DFT results

r2SCAN meta-GGA predicts that YRh2Sn [No. 139] has a basal-plane ρe-ph at 300 K of 42.68 uOhm cm, a c-axis electron-phonon resistivity at 300 K of 7.655 uOhm cm, an electron-phonon coupling constant λ of 0.259 and an electronic mean free path ℓ at 300 K of 10.62 nm. r2SCAN meta-GGA predicts that Be2Zr [No. 191] has a cell length a of 3.813 Å, a unit-cell edge length c of 3.252 Å, a mass density of 4.430 g/cc and an average nearest-neighbour interatomic distance of 2.380 Å. When it is measured, a = 3.814, c = 3.23 Å (C32) and the density is 4.429 g/cm³ (X-ray density). DD-r²SCANH+SOC gives TlLiCa3O4 [No. 8] a theoretical direct gap Eg,dir of 4.280 eV. DFT (PBEsol) predicts that Ca2MgAg [Cmmm] has a theoretical band gap Eg of 0.00 eV. evGW@r²SCAN predicts that SrVNO2 [No. 46] has a theoretical direct gap Eg,dir of 3.951 eV. DFT (PBEsol) predicts that CoNiCuGa2 [P3m1] (remark: without LO-TO splitting) has a top zone-centre optical mode of 304 1/cm. r2SCAN meta-GGA predicts that LaAgOSe [No. 129] (-2% uniaxial strain along [001]) (remark: without LO-TO splitting) has a top zone-centre optical mode of 433 1/cm. r2SCAN meta-GGA predicts that FrYS2 [No. 194] has an enthalpy of formation of -2.12 eV/atom. r2SCAN meta-GGA predicts that FeCuZn6 [No. 123] (remark: not the ground state) has a V/N of 13.1 Å^3/atom. DFT (PBEsol) gives ZnAl2Se4 [No. 82] an isotropic shear modulus μ (Hill approximation) of 25.66 GPa, a Young's modulus (Voigt–Reuss–Hill average) of 64.14 GPa, an elastic tensor component C11 of 62.66 GPa, an elastic tensor component C12 of 30.16 GPa, an elastic tensor component C13 of 33.45 GPa and an elastic tensor component C33 of 65.09 GPa. DFT (PBEsol) predicts that NaNbTe2 [P-6m2] (remark: doubtful: the gap is so narrow that the bands may be inverted) has a hole effective mass mh* harmonically averaged over directions of 0.560 m0. HISS predicts that YMn2Ga2C [No. 123] has a V/N of 15.6 Å^3/atom. HSE06 hybrid DFT predicts that MgTl2SiSe4 [No. 121] has a cell length a of 8.150 Å, a unit-cell edge length c of 6.565 Å, a mass density of 5.918 g/cc, an average nearest-neighbour interatomic distance of 2.579 Å, a distance from selenium to the closest atom in its first coordination shell of 2.293 Å and a longest Se bond length in the first coordination shell of 2.293 Å. r2SCAN meta-GGA gives WCu2Ag [P4/mmm] a N(E) within ~0.2 eV of EF of 0.505 states/eV per atom, a mean carrier speed at the Fermi energy of 5.090 10⁵ m/s, an intraband plasma frequency ωp (isotropic average) of 5.966 eV, an ωp (basal plane) of 6.660 eV, a c-axis Drude plasma frequency of 4.251 eV and an orientationally averaged ρλ figure of merit of 10.03 10⁻¹⁶ Ω m². SevenNet-l3i5 (machine-learned potential) gives ZrTi2C [No. 65] (remark: without LO-TO splitting) a top zone-centre optical mode of 678 1/cm. SevenNet-l3i5 (machine-learned potential) predicts that La2PtAgZn4 [No. 38] has an enthalpy of formation of -0.54 eV/atom. r2SCAN meta-GGA gives BaCdOSe [No. 186] (on the lattice of BaCdOS) a theoretical direct gap Eg,dir of 2.282 eV. r2SCAN meta-GGA predicts that In4GaP2Sb3 [No. 160] (-2% biaxial strain in the (0001) plane) has a frequency of the lowest Γ-point optical mode (negative values denote imaginary frequencies) of 27.29 1/cm. PET-OMat-S (machine-learned potential) predicts that Ta2Ru2NiCo3 [No. 12] has a frequency of the lowest Γ-point optical mode (negative values denote imaginary frequencies) of 71.78 1/cm. DFT (PBEsol) gives WN [No. 186] an enthalpy of formation of -0.39 eV/atom. In the lab, WN (δ, WC-type, P-6m2) shows a formation enthalpy of -24.5 kJ/mol, or -0.127 eV/atom (298 K). vdW-DF3-opt2 predicts that Y2AsN [No. 123] (at 10 GPa) (remark: without LO-TO splitting) has a top zone-centre optical mode of 326 1/cm. rVV10 gives Sn2GeSSe5 [No. 156] an elastic tensor component C44 of 7.51 GPa and an isotropic Poisson ratio (VRH) of 0.328. r²SCAN+rVV10 gives TiHfSSe3 [No. 156] (at 1 GPa) a cell length a of 3.607 Å, a unit-cell edge length c of 11.90 Å, a mass density of 6.134 g/cc, an average nearest-neighbour interatomic distance of 2.562 Å, a distance from selenium to the closest atom in its first coordination shell of 2.560 Å and a longest Se bond length in the first coordination shell of 2.648 Å. PBE0 predicts that Na2AgCl3 [No. 71] (+1% biaxial strain in the (001) plane) has a frequency of the lowest Γ-point optical mode (negative values denote imaginary frequencies) of 54.13 1/cm.